Crystal	Symmetry	System	Method	Remark	Result
monoclinic HfO2	P21/c	C on O's site next to Sn on Hf's site, on the O site with 3 Hf neighbours at a mean 2.08 Å, net spin 0 μB at charge +2 and 1 μB at charge +1, in a metastable form at charge +1	DD-r²SCAN	it has rearranged away from the named sites; one charge is never the lowest (negative U)	transition level above valence band (+2/+1) 5.18 eV; transition level below conduction band (+2/+1) 1.40 eV
InGaZnO4	P2/m	Al on Zn's site next to a vacancy of Ga, with its cations ordered, net spin 1 μB at charge +1 and 0 μB at charge 0	DD-r²SCAN	one charge is never the lowest (negative U); such values missed their lab check	emission width at 0 K (hole capture at charge 0) 0.49 eV
formation of AlCl2* and Cl* from AlCl3* on the Al/Rh-terminated RhAl(110) slab with Al preadsorbed at an areal density of 15.8 nm⁻²	-	simulation cell of 1.01 nm² in the surface plane	rev-vdW-DF2	this method missed its lab check on clean surfaces' barriers; the surface itself rearranges	activation barrier from the adsorbed reactant 0.18 eV; energy of the transition state relative to the gas-phase reactant -1.82 eV
bare β-Si3N4(0001)	-	reaction AlMe2* → AlMe* + Me* (further dissociation; following AlMe3 → AlMe2* + Me*; the grafted Al is bonded to three N and one Si of the surface), periodic cell with a 1.50 nm² cross section	r²SCAN+rVV10	a ligand had already left the adsorbed group, unlike in the equation; the starting fragment isn't quite the equation's	highest occupied level of the slab (before the step, relative to vacuum) -5.66 eV; lowest unoccupied level of the slab (before the step, relative to vacuum) -3.20 eV; change in the cell's outward dipole (at the transition state, from the surface before the step) 0.17 e Å
Al-doped, O-deficient tetragonal ZrO2 (P42/nmc) with Al on 12.5% of cation sites and compensating vacancies on 3.12% of O sites	-	in-plane cell vectors of the polar phase's (001) plane scaled by -2% biaxial strain, own orientation of lowest energy, one special quasi-random Zr28Al4O62 cell	DFT (r2SCAN)	not checked against measurements; the tetragonal cell is distorted, and is tetragonal only on average	shortest edge of the pseudocubic cell 4.936 Å; middle edge of the pseudocubic cell 5.162 Å; longest edge of the pseudocubic cell 5.206 Å
HfZrO4	Pc	Ti on Hf's site next to Y on Hf's site, polar orthorhombic phase, Hf and Zr in alternate (001) planes, charge 0, spin 1/2, about C1 symmetry, nucleus: Hf with 7 O at 2.09 to 2.21 Å, 2.13 Å from the atom with the most spin	hybrid DFT (HSE06)	a lower, rearranged state exists	net spin on the atom (in its Voronoi cell) -0.008 electrons; net p spin on the atom (in its PAW sphere) -0.001 electrons; net d spin on the atom (in its PAW sphere) -0.007 electrons
H–Ge(100)(2×1) with one Ge–H bond per dimer atom	-	band of the antisymmetric C-H stretch of CH3 bonded to N (one mode per cell) at the reacting site after the step Ge-H* + Hf(NEtMe)4 → Ge-NEtMe* + HfH(NEtMe)3, lateral cell size 1.3 nm²	DFT (PBEsol)	not checked against measurements; the product may have lower forms	infrared intensity (per cell, field normal to the surface) 3.1 km/mol
amorphous phase of In-Ga-Zn-O with 1:3:2 cation stoichiometry	-	In atom (with a share of the trapped electrons; neighbours O at 2.09, 2.10, 2.22 and 2.26 Å; nearest metal Ga at 2.68 Å; 2.65 Å from the defect) at interstitial H (charge -1; as a hydroxyl; nearest metals Ga at 2.4 Å, Zn at 2.4 Å, In at 2.7 Å, Ga at 3.0 Å and Ga at 3.0 Å)	HSE06 on r²SCAN geometries	such values missed their lab check, which had only other elements; a learned potential made the glass; metals trap two of the electrons, and in HSE06 such forms are almost never as stable as charge +1	quadrupole coupling C_Q of ¹¹⁵In 373 MHz; field-gradient asymmetry η 0.52
4H-silicon carbide	P63mc	N–Ti complex (N_{i}–Ti_{Si}), 4H polytype, charge 0, spin 1/2, on the quasi-cubic site of Si, about Cs symmetry, nucleus: Si with 4 C at 1.85 to 1.89 Å, 2.65 Å from the atom with the most spin, mean of 2 alike	hybrid DFT (HSE06)	-	net spin on the atom (in its Voronoi cell) 0.062 electrons; net s spin on the atom (in its PAW sphere) 0.011 electrons; net p spin on the atom (in its PAW sphere) 0.040 electrons; net d spin on the atom (in its PAW sphere) 0.008 electrons
hydrogenated amorphous silicon carbide (a-SiC:H, 42 at.% H, Si40C44H60 cell)	-	reaction Si-CH3 + CH3OH → Si-OCH3 + CH4 of one molecule with one Si-CH3 bond, attack at Si in 4-fold C coordination, breaking a typical 1.88 Å bond to C, which has 3 H and 1 Si nearest neighbors and bond angles of 106°, 108° and 120° with that bond	rev-vdW-DF2 on r²SCAN+rVV10 geometries	barely checked against measurements; the glass is a bond-switching model; probably about 0.2 eV too low, to judge by coupled cluster on molecules	transition-state energy (relative to the free gas and the empty glass) 2.31 eV; activation barrier (from the molecule's lowest state beside the bond) 1.78 eV
boron phosphide (BP)	F-43m	As substituting for B at the (111) coherent twin boundary, rotation-type twin, net charge 0, vs. the equivalent bulk site	PBEsol on rescaled r²SCAN geometries (VASP)	not checked against measurements	site energy (1.0 Å from the fault's middle towards the anion face, in hexagonal stacking) 0.170 eV; site energy (1.6 Å from the fault's middle towards the cation face, in cubic stacking) -0.026 eV
the gas-phase protolysis WO(NH2)3F + NH3 → WO(NH2)4 + HF	-	-	transition-state theory with Eckart tunneling on r²SCAN-D4//ωB97X-D3(BJ)	the same calculation in ωB97M-V missed its lab check on rates	log10 of the rate constant in cm³ molecule⁻¹ s⁻¹ (100 °C, high-pressure limit) -26.1; log10 of the rate constant in cm³ molecule⁻¹ s⁻¹ (200 °C, high-pressure limit) -22.5; log10 of the rate constant in cm³ molecule⁻¹ s⁻¹ (300 °C, high-pressure limit) -20.3; log10 of the rate constant in cm³ molecule⁻¹ s⁻¹ (400 °C, high-pressure limit) -19.0
wurtzite gallium nitride	P63mc	N on the Ga site, charge -2, spin 1, about C1 symmetry, nucleus: N with 1 N at 1.27 Å and 2 Ga at 1.91 to 1.92 Å, 1.27 Å from the atom with the most spin	hybrid DFT (HSE06)	the state is in doubt; the ground state is unsure	principal ¹⁴N hyperfine value (smallest in size) 5.77 MHz; principal ¹⁴N hyperfine value (middle in size) -6.08 MHz; principal ¹⁴N hyperfine value (largest in size) 27.1 MHz; core-polarization part of the isotropic ¹⁴N hyperfine coupling -14.6 MHz
H out-diffusion at the Cu(100) surface	-	H loading 15.4 atoms/nm² (9 per cell), one atom—the most weakly bound—moving from its preferred site 2.15–4.3 Å deep to its preferred site ≤ 2.15 Å deep, rest of the layer on the surface, without tunneling	RPBE + harmonic transition-state theory on rescaled rev-vdW-DF2 geometries and vibrations	not checked against measurements; metastable, as a structure with another adatom moved lies lower; the saddle leads to a state with another adatom moved	log10 of the rate constant in s⁻¹ (200 °C) 10.2; log10 of the rate constant in s⁻¹ (300 °C) 10.7; log10 of the rate constant in s⁻¹ (400 °C) 11.0
lone Cr adatom at a square-microfaceted A step on Ru(0001)	-	-	DFT (PBEsol)	the same calculation in r2SCAN+rVV10 missed its lab check on metal adatoms; functionals disagree on its spin	adsorption energy at the step's foot, from the free atom (negative if bound) -4.607 eV
Mg-doped polar orthorhombic Hf0.25Zr0.75O2 (Pca2₁) with Mg on 6.25% of cation sites and charge-compensating vacancies on 3.12% of O sites	-	stress-free boundary conditions, one quasirandom Zr23Hf7Mg2O62 simulation cell, whole-cell polarization switching that swaps polar and spacer layers	r²SCAN+rVV10	this method missed its lab check; real films switch at far lower fields	intrinsic coercive field from the path's steepest slope (forward) 8.1 MV/cm; intrinsic coercive field from the path's steepest slope (backward) 3.9 MV/cm